Simulation summary

The S interstitial in TaSi2 (tantalum disilicide) in P6_222, no. 180 (another low site, S next to 4 Si and 3 Ta, host Si displaced off the lattice sites, 0.83 Å from the nearest ideal Si site) was studied in RPBE on rescaled r²SCAN geometries (remark: not checked against measurements), where its E − E_min, E_min being r2SCAN's most stable S site (3 Si and 4 Ta neighbours, host Si off its ideal sites), without zero-point correction equals 0.08 eV. Within r²SCAN+rVV10 on rescaled r²SCAN geometries, the Ar interstitial in WC (tungsten carbide) in P-6m2, no. 187 (another low site, Ar takes a site of C and pushes that atom out, Ar next to 6 W and 8 C, host C displaced off the lattice sites, 0.17 Å from the nearest ideal C site) (remark: not checked against measurements; the small cell strains the interstitial, raising its energy) is found to have a ΔE without ZPE vs. the lowest-energy r2SCAN site (Ar next to 6 W and 9 C, host C off-lattice) of 0.17 eV. Within PBEsol on rescaled r²SCAN geometries, the C interstitial in NiSi (nickel monosilicide) in Pnma, no. 62 (another low site, C next to 4 Si and 2 Ni, host Ni displaced off the lattice sites, 0.78 Å from the nearest ideal Ni site) (remark: not checked against measurements) is found to have an energy relative to the most stable r2SCAN site (C with 3 Si and 3 Ni neighbors) excluding zero-point energy of 0.11 eV.